With HSE06 on r2SCAN+rVV10 geometries, we obtain for the tetragonal polymorph of HfO2 (P42/nmc) with 6.25% of its cation sites taken by Al and 6.25% by P (cell and ions relaxed to zero stress, single Hf28Al2P2O64 SQS cell) (remark: the same calculation in r2SCAN+rVV10 missed its lab check; the tetragonal cell is distorted, and is tetragonal only on average) an energy relative to the monoclinic phase of -14.5 meV per formula unit.
Calculations on antipolar o-ZrO2 (Pbca) with 6.25% of cation sites occupied by Si and 6.25% by Ti (cell and ions relaxed to zero stress, single Zr28Si2Ti2O64 SQS cell) with LDA (remark: not checked against measurements; the monoclinic phase is strongly distorted) yield an energy relative to the monoclinic phase of 54.0 meV per formula unit.